DFT results

Compound & Space group & Theory & Result \\
\hline
La12YSn3 & P4/mmm & r²SCAN & d$_{NN}$(La–La) 3.57 Å; shortest La–Sn bond length 3.57 Å; shortest La–Y bond length 3.60 Å \\
Fe$_2$SbBr$_8$ & C2/m & r²SCAN+U+rVV10 & shortest Fe–Br bond length 2.33 Å; shortest Sb–Br bond length 2.75 Å \\
Ga$_3$Ir$_4$Ni & I4/mmm & r²SCAN & shortest Ir–Ga bond length 2.58 Å; shortest Ni–Ir bond length 2.60 Å \\
AlSrP & Pnma & r²SCAN & shortest Al–P bond length 2.42 Å; shortest Sr–P bond length 3.02 Å \\
RbPH & P1 & r²SCAN+rVV10 & shortest P–H bond length 1.44 Å; shortest Rb–H bond length 2.74 Å \\
BaCu2BiSb & P4/nmm & r²SCAN+rVV10 & shortest Cu–Sb bond length 2.58 Å; shortest Cu–Bi bond length 2.80 Å; shortest Ba–Cu bond length 3.45 Å \\
AuCu$_5$Ge$_2$ & I4/mmm & r²SCAN & shortest Cu–Au bond length 2.66 Å; d$_{NN}$(Cu–Cu) 2.66 Å; shortest Cu–Ge bond length 2.66 Å \\
Ba4SrMg & P4/mmm & r²SCAN & shortest Ba–Mg bond length 3.75 Å; d$_{NN}$(Ba–Ba) 4.30 Å; d$_{NN}$(Sr–Sr) 4.35 Å \\
CoPbTlCl$_5$ & C2/c & r²SCAN+U+rVV10 & shortest Co–Cl bond length 2.28 Å; shortest Pb–Cl bond length 2.77 Å; shortest Tl–Cl bond length 3.01 Å \\
Pd$_6$Y$_2$Si & R$\bar{3}$m & r²SCAN & shortest Pd–Si bond length 2.37 Å; shortest Y–Pd bond length 2.91 Å \\
CuAmSe2 & P3m1 & r²SCAN & shortest Cu–Se bond length 2.39 Å; shortest Am–Se bond length 2.86 Å \\
C$_{13}$H$_{10}$ClN$_3$OS & P$\bar{1}$ & r²SCAN+rVV10 & shortest C–Cl bond length 1.74 Å \\
YCe$_9$O$_{20}$ & P$\bar{1}$ & r²SCAN & shortest Ce–O bond length 2.33 Å; shortest Y–O bond length 2.37 Å \\
RhMnAs$_2$ & Pmn2$_1$ & r²SCAN & shortest Mn–As bond length 2.46 Å; shortest Rh–As bond length 2.50 Å \\
MnRhGa2 & P4/mmm & r²SCAN & shortest Rh–Ga bond length 2.59 Å; shortest Mn–Ga bond length 2.66 Å \\
Sn$_2$Ag$_4$Ba$_3$ & C2/m & r²SCAN & shortest Ag–Sn bond length 2.74 Å; shortest Ba–Ag bond length 3.56 Å \\
Ag$_7$Sc & Fm$\bar{3}$m & r²SCAN & d$_{NN}$(Ag–Ag) 2.93 Å; shortest Sc–Ag bond length 2.93 Å \\
RuYP & Pnma & r²SCAN & shortest Ru–P bond length 2.41 Å; shortest Y–P bond length 2.87 Å \\
CuSbF$_7$ & Imma & r²SCAN+U & shortest Cu–F bond length 1.85 Å; shortest Sb–F bond length 1.86 Å \\
MnF2 & Pa-3 & r²SCAN+U & shortest Mn–F bond length 2.14 Å \\
TiRhMnS$_4$ & Cm & r²SCAN & shortest Ti–S bond length 2.31 Å; shortest Rh–S bond length 2.38 Å; shortest Mn–S bond length 2.48 Å \\
AgMg$_5$Y$_4$ & C2/m & r²SCAN & shortest Y–Ag bond length 3.05 Å; d$_{NN}$(Mg–Mg) 3.15 Å; shortest Y–Mg bond length 3.15 Å \\
Zn$_5$Ir$_6$Si & Immm & r²SCAN & shortest Ir–Si bond length 2.50 Å; shortest Ir–Zn bond length 2.55 Å \\
Tb2RuGe2 & C2/m & r²SCAN & shortest Ru–Ge bond length 2.44 Å; shortest Tb–Ge bond length 2.91 Å \\